Computed values

Task: estimate the r2SCAN+rVV10 result for Nb2Te2Se (P21/m).
Answer: density ρ 6.73 g/cm3, energy relative to competing phases 64 meV per atom, atomisation energy per atom 4.91 eV atom⁻¹ and electronic DOS g(E_F) 0.36 per eV per atom